Calculated properties

amorphous Ga-Zn mixed oxide with a molar Ga-to-Zn ratio of 1:2, Ga atom (bonded to 4 O; 3.93 Å from the defect) at interstitial H (charge -1; as H on metal; nearest metals Ga at 1.7 Å, Zn at 1.7 Å, Ga at 2.6 Å, Zn at 2.9 Å and Zn at 3.3 Å) by DFT (r2SCAN) (remark: not checked against measurements; a learned potential made the glass; usually not the lowest form at this charge; without the cell's charged background, about 0.2 eV higher per unit of positive charge; with the core hole its sign may differ) → initial-state Ga 1s core-level shift (CLS) from the mean Ga binding energy in the defect-free film 0.35 eV, initial-state Ga 1s core-level binding energy shift relative to the same atom in the defect-free structure -0.10 eV
dissociation of adsorbed SiH₂Cl₂ into adsorbed SiHCl₂ and H on the I-covered, Si-terminated TaSi₂(101̄2) surface (6.5 I nm⁻²), slab area 1.53 × 10⁻¹⁴ cm² per cell by harmonic transition-state theory on rev-vdW-DF2 (remark: this method missed its lab check on clean surfaces' barriers; the barrier may be too high, as the path starts above the reactants' lowest state; the layer rearranges into a higher form than its reference, and a lower one may exist; the search may have missed a lower arrangement of the layer) → log10 γ (reaction probability per gas-phase collision with the surface, no blocking by the layer, 300 °C) -24.0
bare W(110), O atom (in C11H10Co2O5; bonded to C, and to 2 W of the surface) of the adsorbed product of the step CCTBA → CO* + C11H10Co2O5* (CCTBA dissociates at its Co-C bond), coverage 0.88 per nm² by RPBE ΔSCF on r2SCAN+rVV10 geometries (remark: its lab check passed, but had no case like this; the product may have lower forms) → E_B(O 1s) (E_F = 0, calibrated to one experimental line) 531.45 eV
gaseous B(NH2)(NHtBu)2, name: aminobis(tert-butylamino)borane by binary-encounter-Bethe (BEB) theory on Hartree-Fock orbitals with an ωB97M-V threshold (remark: this method missed its lab check) → σ_max (total electron-impact ionization) 29.7 Å²
bare Rh(111) slab, surface Rh atom (bonded to H and 9 Rh; level with the adsorbate-free surface's top heavy atom; one of 2 alike) beside the adsorbed product of the step Me* → CH2* + H* (earlier: Me is adsorbed alone), adsorption density 1.01 nm⁻² by r2SCAN+rVV10 (remark: the product may have lower forms) → length of the Rh–H bond 1.85 Å, minimum bond distance r_min(Rh–Rh) 2.66 Å, longest Rh–Rh bond length 2.71 Å
a-In–Ga–Zn–O with cation ratio In:Ga:Zn = 3:1:1, In atom (bonded to 6 O at 2.11 to 2.30 Å), defect-free, melt-quenched sample 5 by LAK on r2SCAN geometries (remark: such values missed their lab check, which had only other elements; a learned potential made the glass) → nuclear quadrupole interaction constant C_Q(¹¹⁵In) 161 MHz
reaction AlH(CH₃)₂* → AlH(CH₃)* + CH₃* on Al/Sc-terminated Al₃Sc(111) precovered with 8.6 Br per nm², slab area 1.16 × 10⁻¹⁴ cm² per cell by r2SCAN+rVV10//rev-vdW-DF2 (remark: this method puts whole depositions too far uphill; an adsorbed state may be short-lived) → ΔE_rxn (species adsorbed separately) 0.54 eV
silicon vacancy (V_Si) in the vicinity of the Si(001)-Al₂O₃ interface, 3.0 Å into the Si from interface 2, the lower (001) face of Si against Al2O3, at a site bonded to 4 Si by hybrid DFT (HSE06) (remark: one site in one model; one charge is only metastable; includes a wider rearrangement of the stack; not converged with the cell's size; this method missed its lab check; includes rebonding) → vertical transition level relative to the Si valence band maximum, q = -3 → -2 1.13 eV, Franck-Condon relaxation energy in charge state -2 after the vertical transition from -3 0.21 eV, total mass-weighted displacement, -2/-3 6.6 amu^½ Å
gamma-InSe [R3m], Bi on the Se site, 3a site, 3-fold coordinated by In, average neighbour distance 2.65 Å, with elemental reservoirs by r2SCAN+rVV10 with HSE06 band edges (remark: not checked against measurements) → energy of defect formation with the Fermi level at the gap centre 2.01 eV, thermodynamically stable charge state at E_F = E_VBM + E_g/2 -1 e
Nb₄N₃ [I4/mmm], Hf on the Nb site, most favorable crystallographically distinct site by DFT (r2SCAN) (remark: not checked against measurements) → solution energy of Hf relative to bulk Hf and bulk Nb -1.14 eV
Ru [P6₃/mmc], N-O pair (interstitial N and interstitial O), periodic simulation cell of 96 sites by DFT (r2SCAN) → d(N–O) in the lowest-energy structure found 4.14 Å
Mg segregated to the Σ11 (332)[11̄0] symmetric tilt GB in face-centred cubic Cu, solute coverage of 0.83 nm⁻² by DFT (PBEsol) (remark: the same calculation in r2SCAN missed its lab check) → segregation energy at the most stable site, relative to the most stable site in bulk Cu (negative = bound) -0.51 eV
Hf at a Σ17(530)[001] STGB of bcc Mo, Γ = 1/0.87 atoms/nm² by DFT (r2SCAN) (remark: only its sign was checked against measurements) → Rice-Wang change in work of separation per solute atom, solute left in its as-cleaved position (negative if embrittling) -0.01 eV, change in work of separation per area, solute retained at the site exposed by cleavage 0.00 J/m²
unsupported 6-cation-layer ZrO₂ (101) slab cleaved from the tetragonal P42/nmc phase, indexed on a 3.6 × 3.6 × 5.2 Å cell, with 2 H2O taken up on each face, doped with 1 Ge for Zr per 45 Å² cell, dopants in the outermost cation layer by one-shot HSE06 on r2SCAN+rVV10 orbitals and geometries (remark: not checked against measurements) → Ge dopant formation energy with rutile GeO₂ as source and monoclinic ZrO₂ as sink -0.107 eV per Ge
GaP (F-43m) with Zn on 3.12% of the Ga sites (7.7×10²⁰ cm⁻³), periodic array of neutral dopants, at the undoped r2SCAN lattice, no spin-orbit coupling by LAK on r2SCAN geometries (remark: the same calculation in HSE06 missed its lab check) → calculated doping-induced band gap change between the host-like band edges -0.034 eV
amorphous In-Zn mixed oxide with a molar In-to-Zn ratio of 5:1, O atom (bonded to 3 In; 3.42 Å from the defect) at interstitial H (charge -1; as a hydroxyl; nearest metals In at 2.6 Å, In at 2.6 Å, In at 2.7 Å, Zn at 2.9 Å and In at 2.9 Å) by DFT (r2SCAN) (remark: not checked against measurements; a learned potential made the glass; it may ionize in a larger cell; metals trap two of the electrons, and in HSE06 such forms are almost never as stable as charge +1; includes a lasting rearrangement of the glass; without the cell's charged background, about 0.2 eV higher per unit of positive charge; with the core hole its sign may differ) → initial-state O 1s core-level shift (CLS) from the mean O binding energy in the defect-free film 0.18 eV, initial-state O 1s core-level binding energy shift relative to the same atom in the defect-free structure 0.05 eV
gas-phase dissociative ionization e⁻ + YCl2(NHtBu) → YCl2 + NHtBu⁺ (rearranged) + 2 e⁻ by PBE0-D3(BJ)//ωB97X-D3(BJ) (remark: not checked against measurements) → minimum energy thermochemically required for the reaction at 0 K 8.93 eV
HfO2 [Pca21], Sc on Hf's site next to interstitial H, in its lowest form at each charge by DFT (r2SCAN) (remark: not checked against measurements) → lowest principal value of the force dipole tensor at defect charge q = 0 (positive when it dilates the crystal) -0.4 eV, intermediate principal elastic dipole component, charge 0 (sign convention: positive = expansive) 2.5 eV, highest principal component of the elastic dipole tensor, P_max (charge state 0, positive for expansion of the host) 4.8 eV
amorphous Ga-Zn oxide (Ga:Zn = 1:1), O atom (bonded to 2 Ga and 2 Zn; to 1 Ga and 2 Zn without the defect; 2.74 Å from the defect) at interstitial H (charge -1; as a hydroxyl; nearest metals Ga at 2.4 Å, Zn at 2.5 Å, Zn at 2.5 Å, Ga at 2.8 Å and Ga at 3.0 Å) by HSE06 on r2SCAN geometries (remark: such values missed their lab check; a learned potential made the glass; metals trap two of the electrons) → ¹⁷O NMR quadrupolar coupling parameter C_Q -3.19 MHz
orthorhombic Hf0.5Zr0.5O2 between TiN(111) electrodes, Ti atom (bonded to 5 N at 2.04 to 2.13 Å and 1 O at 2.24 Å; bonded to the added O; 2.3 Å into the electrode from the electrode's outer plane that the polarization points away from) at O on N's site (3.5 Å into the electrode from the electrode's outer plane that the polarization points towards) in a stack by r2SCAN ΔSCF (remark: atoms' shifts narrowly missed their lab check; one small model of the interface; the stack's own moments are left out) → Ti 2p3/2 core-electron binding energy (CEBE) from the Fermi level, with one-line calibration to experiment 455.05 eV, shift in the titanium 2p binding energy from its average in the interior of the electrode in the structure without the defect -0.07 eV
A-La₂O₃, missing La atom adjacent to Hf on the La site, charge -1, spin 1/2, about C1 symmetry, nucleus: La with 7 O at 2.38 to 2.79 Å, 2.57 Å from the atom with the most spin by DD-PBE0 on HSE06 geometries (remark: this charge is never the stable one; not fully relaxed) → spin density integrated over the atom's Voronoi cell -0.003 electrons
wurtzite AlN [P63mc], C on N's site next to Y on Al's site, charge 0, spin 1/2, about C3v symmetry, nucleus: Al with 3 N at 1.88 to 1.89 Å and 1 C at 1.94 Å, 1.94 Å from the atom with the most spin, mean of 3 alike by PBEsol on HSE06 geometries (remark: the isotropic part lacks core polarization) → ²⁷Al Fermi contact coupling A_iso -23.8 MHz, ²⁷Al dipolar hyperfine coupling b (A_∥ = a_iso + 2b) 1.21 MHz
the gas-phase oxidative addition Pt(CH2CHCH2)2 + GeH4 → PtH(CH2CHCH2)2(GeH3) by ωB97X-D3(BJ) → interatomic distance of the former Ge–H bond in the product 2.56 Å, Mayer bond order of the broken Ge-H bond in the product 0.11, Pt-Ge distance in the product (new bond) 2.41 Å, Mayer bond order of the product's new platinum–germanium bond 0.82, Pt-H distance in the product (new bond) 1.58 Å, Mayer bond order of the product's new platinum–hydrogen bond 0.79
ZrSiO₄ [I4₁/amd], Sb interstitial, most stable configuration on the diffusion path by DFT (PBEsol) (remark: not checked against measurements) → ΔV_rel (q = +3, E_F = E_V) 23.8 Å³, relaxation volume for q = +3, E_F at the CBM 36.2 Å³